Simulation summary

At the G0W0 from r²SCAN level, monoclinic CsNaAl2Te2S2 [C2/c] (against: water) shows a calculated G₀W₀ gap of 3.82 eV. According to DFT-r2SCAN, the monoclinic YbTi8O6 (1 0 1) surface [C2/m] has a surface energy γ of 1.52 J m⁻². According to DFT-r2SCAN, orthorhombic Sr2ZrGeO6 [Pnma] has a heat of formation of -2.97 eV per atom. At the DFT-HSE06 level, orthorhombic AgTaWS4 [Cmcm] shows a calculated direct band gap of 1.04 eV. At the r²SCANh level, AcBi12Sc11O36 [P1] shows a magnetic moment of 0.00 μB/atom. According to DFT-r2SCAN, Zn5O4F2 [Cm] has an average volume per atom of 13.2 Å^3/atom. According to DFT-r2SCAN, Sr10Co4N9 [P4/n] has a heat of formation of -0.63 eV per atom. According to DFT-HSE06, triclinic Li11GaMo6O24 [P1] has a heat of formation of -2.11 eV per atom. According to DFT-r2SCAN, a neutral N monovacancy (V(N)) in rhombohedral Th5N6F2 [R-3m] has a change in total cell magnetization due to one vacancy of 1 Bohr magnetons. At the DFT-r2SCAN level, tetragonal CuMg8Zn6AlSe16 [I-42m] shows a B0 of 56 GPa. At the DFT-r2SCAN level, Rb2PuO4 [I4/mmm] shows an average volume per atom of 18.5 Å^3/atom. At the RPBE level, the orthorhombic IrB2 (1 1 0) surface [Pmmn] shows an E_ads(O) from RPBE of 0.23 eV, a CO adsorption energy (RPBE) of -1.14 eV and a ΔE(*O) − ΔE(*CO) (GGA-RPBE) of 1.38 eV. At the r²SCAN with independent particles and HSE06's gap, where absorption reaches 1 per μm level, rhombohedral Ag31Cu(SO4)8Te8 [R3] (gap: HSE06, wavelength: 589, thickness: 500) (remark: 0.69 eV above the gap) shows a threshold energy hν for an absorption coefficient of 1 per micron of 2.39 eV. At the r²SCAN+rVV10 level, orthorhombic ZnSbO3F [Pca21] shows a B0 of 149 GPa. According to DFT-r2SCAN, tetragonal V5Ni2Ru [P4/mmm] has a heat of formation of -0.17 eV per atom. According to r²SCAN+rVV10, 1T-HfS2 [P-3m1] (spin polarisation off) has an average volume per atom of 22.3 Å^3/atom.